Q: What does r²SCAN on HSE06 geometries give for arsenic at a substitutional site complexed with zinc at a substitutional site in silicon (charge +1, spin 1, about C3v symmetry, nucleus: Si with 4 Si at 2.35 to 2.36 Å, 5.95 Å from the atom with the most spin, mean of 3 alike) (remark: the ground state is unsure; probably depends on the cell's size)?
A: The Voronoi atomic spin population ρ is 0.023 electrons.

Task: estimate the r²SCAN ΔSCF on r²SCAN+rVV10 geometries result for a Si atom (bonded to 3 H, and to 3 Cu of the surface) of intact adsorbed Si2H6 on bare Cu(111) slab (1.14 nm⁻² coverage) (remark: not checked against measurements; partly dissociated, with a bond stretched by over 18%; at best metastable, as a reacted form is lower).
Answer: Si 2p3/2 core-level shift (CLS) referenced to Si with 3 H and one Si as neighbors in the free Si$_2$H$_6$ molecule, with the surface's pre-adsorption work function added -1.71 eV, initial-state Si 2p3/2 CLS vs Si bonded to 3 H and Si in Si$_2$H$_6$(g), with the adsorbate-free surface work function Φ added 1.47 eV and core-hole screening contribution to the Si 2p3/2 XPS shift from Si coordinated to 3 H and Si in Si$_2$H$_6$ vapor with the pre-adsorption surface work function added -3.18 eV

Q: What does HSE06 ΔSCF on r²SCAN+rVV10 geometries give for a C atom (bonded to 3 H and C) of intact adsorbed EtSH on clean β-Si$_3$N$_4$(0001) slab (0.67 nm⁻² coverage) (remark: not checked against measurements; the surface is metastable, as it has a lower form; at best metastable, as a reacted form is lower)?
A: The ΔE$_B$(C 1s) relative to C bonded to 3 H and C in C2H5SH(g) is 0.05 eV.

Q: What does DFT-r2SCAN give for an In atom (bonded to 5 O; to 4 O without the defect; 3.20 Å from the defect) at interstitial H (charge -1; as a hydroxyl; nearest metals Zn at 2.6 Å, In at 2.7 Å, Ga at 2.7 Å, Zn at 2.8 Å and Ga at 2.9 Å) in amorphous InGaZnO$_4$ with a low mass density of 4.75 g cm⁻³ (remark: not checked against measurements; a learned potential made the glass; metals trap two of the electrons, and in HSE06 such forms are almost never as stable as charge +1; includes a lasting rearrangement of the glass; without the cell's charged background, about 0.2 eV higher per unit of positive charge; with the core hole its sign may differ)?
A: The initial-state In 1s core-level shift (CLS) from the mean In binding energy in the defect-free film is -0.20 eV and the initial-state chemical shift of the In 1s XPS binding energy from the same atom's defect-free value is -0.42 eV.

Q: What does r²SCAN+rVV10 give for the reaction O-H* + SiH4 → O-SiH3* + H2 on amorphous HfO$_2$ with 6.7 OH/nm² (A = 1.19 nm² per cell) (remark: not checked against measurements; one patch of a glass that a learned potential made)?
A: The E(adsorbed products) − E(separated reactants) is -0.49 eV, the overall reaction energy, separated reactants to separated products is -0.40 eV and the gaseous product desorption energy is 0.09 eV.

Q: What does DFT-r2SCAN give for substitutional N at the O site in amorphous In$_2$O$_3$ (charge -1, as a nitride ion, with N bonded to In at 2.03 Å, In at 2.05 Å, In at 2.13 Å, In at 2.15 Å) (remark: a learned potential made the glass)?
A: The highest local vibrational mode frequency of the defect (harmonic, frozen host) is 766 cm⁻¹ and the QTAIM charge of that N atom is -1.55 e.

Q: What does DFT-r2SCAN give for an O atom (bonded to 1 In, 1 Ga and 1 Zn; 2.19 Å from the defect) at interstitial H (charge -1; as H on metal; nearest metals Zn at 1.7 Å, In at 1.9 Å, Zn at 2.5 Å, Ga at 3.0 Å and In at 3.1 Å) in amorphous phase of In-Ga-Zn-O with 3:1:1 cation stoichiometry (remark: not checked against measurements; a learned potential made the glass; usually not the lowest form at this charge; without the cell's charged background, about 0.2 eV higher per unit of positive charge; with the core hole its sign may differ)?
A: The initial-state O 1s core-level shift (CLS) from the mean O binding energy in the defect-free film is -0.27 eV and the initial-state chemical shift of the O 1s XPS binding energy from the same atom's defect-free value is -0.65 eV.

Task: estimate the RPBE//r²SCAN+rVV10 result for the etch step (*O)2SiF2 + CH3F(g) → (*O)SiF3 + *OCH3 (CH3F breaking the Si-O back bond; once the site has reacted with 1 HF) on α-cristobalite SiO$_2$(101) slab terminated by 4.9 single Si–OH groups per nm² of surface (simulation cell of 1.63 nm²) (remark: not checked against measurements).
Answer: reactant adsorption energy (negative if bound) -0.05 eV and energy of reaction (infinitely separated reactants to product) 0.40 eV

Task: estimate the B3LYP-D4/C-PCM with no outer waters result for [Ti(NH$_2$O)(OH)(H$_2$O)$_4$]²⁺ in aqueous solution (distorted pentagonal bipyramidal, singlet, ligand bound by 1 O on N and 1 amine N; ligand, in any protonation state: hydroxylamine).
Answer: harmonic frequency of the highest-energy normal mode 3813 cm⁻¹

Task: estimate the r²SCAN ΔSCF on r²SCAN+rVV10 geometries result for a surface Ru atom (bonded to H and 9 Ru; level with the adsorbate-free surface's top heavy atom; one of 6 alike) beside reacted GeH4 (split into GeH (on Ru) and 3 × H (on Ru)) on bare Ru(0001) (coverage 0.99 per nm²) (remark: its lab check passed, but had no case like this; other products may be lower).
Answer: Ru 3d5/2 core-electron binding energy (CEBE) from E$_F$ on a scale anchored to one measured line 279.70 eV, XPS chemical shift of Ru 3d5/2 from the substrate component -0.30 eV, initial-state contribution to the Ru 3d5/2 core-level shift relative to the substrate peak -0.22 eV and Ru 3d5/2 core-level shift from the substrate line (final-state part only) -0.08 eV

Q: What does scalar-relativistic r²SCAN give for a free pair of neutral argon and arsenic atoms (lowest electronic state located, positive if the negative end points away from As)?
A: The dipole moment μ at an interatomic distance of 3 Å is -0.52 D, the dipole moment μ at an interatomic distance of 3.25 Å is -0.30 D and the dipole moment μ at an interatomic distance of 3.5 Å is -0.16 D.

Task: estimate the r²SCAN on r²SCAN+rVV10 geometries result for the reaction Ti-O + H2 → Ti-H + H-O of one molecule with one Ti-O bond in TiO$_2$ in the amorphous state (attack at the Ti of one TiO6 unit, 1.92 Å bond taken as typical, leaving O shared by 3 Ti at 102° and 160° to this bond) (remark: not checked against measurements; a learned potential made the glass; the search is unsure in glasses with a metal).
Answer: pre-reaction complex (PRC) formation energy from the free gas molecule and the empty glass host 0.48 eV

Q: What does CCSD(T)//ωB97X-D3(BJ) give for the gas-phase dissociative electron attachment e⁻ + Si(SiCl3) → Si⁻ + SiCl3 (remark: not checked against measurements)?
A: The thermochemical threshold at 0 K is 1.28 eV.

Task: estimate the r²SCAN+rVV10 result for 3.12 cat.% Ca-doped tetragonal Hf$_{0.5}$Zr$_{0.5}$O$_2$ (P42/nmc) with 1.56% compensating plus 1.56% uncompensated vacancies on the O sites (relaxed lattice parameters and positions (zero stress), one Zr$_{16}$Hf$_{15}$CaO$_{62}$ SQS, no configurational averaging) (remark: not checked against measurements).
Answer: smallest of the three pseudocubic lattice parameters 5.072 angstrom, length of the middle pseudocubic axis 5.076 angstrom and length of the longest pseudocubic cell edge 5.172 angstrom

Q: What does rev-vdW-DF2//r²SCAN+rVV10 give for the reaction MoCl5 → MoCl4* + Cl* at a full inhibitor layer of iodoethane (bound by EtI → C2H4* + I* + ½ H2; 2.7 per nm²), less one molecule per cell, on W(110) (clean surface) (A = 1.48 nm² per cell) (remark: not checked against measurements; an unconfirmed saddle; the inhibitors move aside, over an unknown barrier; the reference layer relaxed to a lower form)?
A: The energy of the transition state with respect to the separated reactants is -5.13 eV, the surface reaction barrier starting from the adsorbed state is 0.26 eV and the ΔE$_{TS}$, inhibited minus uninhibited surface, each at its best site is 1.00 eV.

Q: What does r²SCAN ΔSCF give for an O atom (neighbours Zn at 1.93 Å (which has 4 O), In at 2.07 Å (5 O), In at 2.12 Å (5 O)) in amorphous phase of In-Ga-Zn-O with 5:1:6 cation stoichiometry (pristine structure from quench run 4) (remark: not checked against measurements; a learned potential made the glass)?
A: The O 1s core-level binding energy shift relative to the O average in the defect-free film is -0.14 eV.

Task: estimate the r²SCAN + transition-state theory result for O-vacancy defect in a-In-Ga-Zn-O of metal composition In:Ga:Zn = 2:1:2 (atomic) (sample #6, 161 atoms) (remark: a learned potential made the glass; not checked against measurements; corrected for the glass's own relaxation).
Answer: log10 of the defect diffusion coefficient in cm²/s for charge state +2 at 100 °C -24.0, log10 of the defect diffusion coefficient in cm²/s for charge state +2 at 200 °C -19.4, log10 of the defect diffusion coefficient in cm²/s for charge state +2 at 300 °C -16.3 and log10 of the defect diffusion coefficient in cm²/s for charge state +2 at 400 °C -14.2

Task: estimate the ωB97M-V//ωB97X-D3(BJ) result for gaseous Co(MeCp)(CO) (name: carbonyl(methylcyclopentadienyl)cobalt) (remark: a ground state's spin is unsure).
Answer: adiabatic ionization potential 7.06 eV

Task: estimate the HSE06 (partly with r²SCAN force constants) + T-matrix and Boltzmann transport result for Sn on Ga's site in α-Ga2O3 (R-3c) (charge +1, no free-carrier scattering, 1e20 defects/cm³, averaged over directions) (remark: the same calculation in r2SCAN missed its lab check on dopants that give free carriers; the defect's scattering is probably a little low).
Answer: LTC at 300 K with the defect modelled solely by changes in interatomic force constants 14.3 W/m-K

Task: estimate the rev-vdW-DF2 result for SiI2N(C(CH3)(NCH3))(CH3) adsorbed on Ru/Si-terminated CsCl-type RuSi(110).
Answer: r$_{max}$(Si–I), adsorbate-internal bonds 2.83 angstrom

Task: estimate the DFT-PBEsol result for rutile TiO2 with 1 Al for Ti and 1 interstitial H in 8 formula units (lowest arrangement found, (101) film clamped to the lattice of IrO2, space group P1, the ideal rutile cell's axes, single domain at 0 K and fixed strain) (remark: the same calculation in r2SCAN+rVV10 missed its lab check; for one orientation of the dopants; the cell is polar, so this may be a frozen ferroelectric's response; undoped rutile TiO2 comes out much too soft).
Answer: out-of-plane dielectric constant between fields of ±1 MV/cm 156, induced OOP polarization at 1 MV/cm (dielectrically stiffer sense) 11.85 μC/cm² and dielectric energy storage density under 1 MV/cm perpendicular to the film for the stiffer field sign 5.47 J/cm³

Q: What does r²SCAN+rVV10 give for a substrate-free film with 6 layers of cations cut parallel to (001) from a theta-phase Al$_2$O$_3$ crystal (C2/m) (indexed on a 11.8 × 2.9 × 5.6 Å cell, 2×1 cell, with 2 × (O replaced by 2 F) on each face per 34 Å² cell) (remark: not checked against measurements)?
A: The average bond length in cation layer 1 from the surface (averaged over both surfaces) is 1.819 angstrom, the average bond length in cation layer 2 from the surface (averaged over both surfaces) is 1.850 angstrom and the average bond length in cation layer 3 from the surface (averaged over both surfaces) is 1.850 angstrom.

Task: estimate the r²SCAN-D4//ωB97X-D3(BJ) result for the gas-phase dissociation BMe2(AsH3) → BMe(AsH3) + CH3 (remark: not checked against measurements; a ground state's spin is unsure; the neutral has a lower form).
Answer: BDE(0 K) 3.80 eV

Q: What does r²SCAN+rVV10 give for a surface Ti atom (bonded to 6 O; 3.6 Å below the surface's top heavy atom; one of 4 alike) of hydroxylated tetragonal SrTiO3(001), SrO-ended, with 3.3 OH that bridge two Sr and 3.3 lattice OH per nm² (remark: the real surface's full reconstruction is left out; the surface is metastable, as it has a lower form)?
A: The shortest Ti-O bond distance is 1.93 angstrom and the largest bond length d(Ti–O) is 2.09 angstrom.

Q: What does DFT-r2SCAN give for heavily doped β-Ga$_2$O$_3$ (C2/m) in which Cl occupies 1.11% of the O positions (N_Cl = 6.3×10²⁰ cm⁻³) (periodic array of neutral dopants, site beside 3 Ga (1 of them tetrahedral), at the undoped r2SCAN lattice, no spin-orbit coupling) (remark: not checked against measurements)?
A: The E$_F$ − E$_C$ (rigid-band approximation, undoped host at the same electron concentration) is 0.838 eV and the DOS at the Fermi level in the rigid-band approximation (undoped host, same electron density) is 1.4e+21 per eV per cm³.

Q: What does HSE06 ΔSCF on r²SCAN+rVV10 geometries give for a C atom (in C5H13AlO; bonded to 3 H and C; one of 2 alike) of reacted AlMe2(OiPr) (inserted into a surface Ge-Si bond) on Si0.5Ge0.5(100)-(2×1), with one H on each dimer atom (coverage 0.82 per nm²) (remark: its lab check passed, but had no case like this; one random arrangement of the alloy; other products may be lower)?
A: The C 1s core-level binding energy (CLBE, from the surface's pre-adsorption vacuum level, aligned to one measured peak) is 289.92 eV.

Q: What does transition-state theory on optB88-vdW//r²SCAN+rVV10 give for HfCl4 adsorbed on a full inhibitor layer of trimethoxy(propyl)silane (bound by Si(nPr)(OMe)3 → SiC5H13O2* + CH3O*; 1.7 per nm²) on clean TiN (100) facet (A = 1.78 nm² per cell) (remark: not checked against measurements; its electronic state is in doubt; with estimated vibrations)?
A: The Arrhenius activation energy for molecular desorption (250 °C) is 0.54 eV, the log10[k$_{des}$,mol (s⁻¹)] at 150 °C is 10.0, the log10[k$_{des}$,mol (s⁻¹)] at 250 °C is 11.3 and the log10[k$_{des}$,mol (s⁻¹)] at 350 °C is 12.1.

Task: estimate the DFT-r2SCAN result for C (Fd-3m) (in compression along [110], other stresses relaxed).
Answer: length of the most stretched C–C bond at 0% compressive strain 1.541 angstrom, length of the most stretched C–C bond at 0.8% compressive strain 1.541 angstrom, length of the most stretched C–C bond at 2% compressive strain 1.541 angstrom, length of the most stretched C–C bond at 4% compressive strain 1.541 angstrom, length of the most stretched C–C bond at 6% compressive strain 1.541 angstrom and length of the most stretched C–C bond at 8% compressive strain 1.540 angstrom

Task: estimate the LAK + defect scattering theory result for substitutional N (N_Si) in the off-centre configuration in trinickel silicide (Pm$\bar{3}$m, #221) (remark: not checked against measurements; another form has nearly the same energy).
Answer: dilute-limit defect resistivity per at.% 54.1 μΩ cm per at.%

Q: What does r²SCAN+rVV10 give for Pt adatom on a freestanding 2H-MoSe$_2$ monolayer (remark: such values missed their lab check)?
A: The transition level ε(+/0) measured from the VBM is -0.25 eV, the transition level ε(+/0) measured down from the CBM is 1.82 eV, the ε(+1/0) vs. vacuum is -5.83 eV, the transition level ε(0/-) measured from the VBM is 1.81 eV, the transition level ε(0/-) measured down from the CBM is -0.24 eV and the ε(0/-1) vs. vacuum is -3.77 eV.

Q: What does B3LYP-D4/C-PCM with no outer waters give for aqueous [Ga(C2H3O2)2(H2O)4]⁺ (octahedral, singlet, ligand bound by 2 carboxyl O; ligand, in any protonation state: acetate)?
A: The length of the O–H bond to the most positive H atom is 0.973 angstrom, the zero-point energy correction is 531.7 kJ mol⁻¹ and the co-ordination number of the gallium centre is 6.

Q: What does DD-RSH-CAM give for substitutional molybdenum on the aluminum site in α-aluminum fluoride?
A: The lower end of the stable charge-state range is -1 e.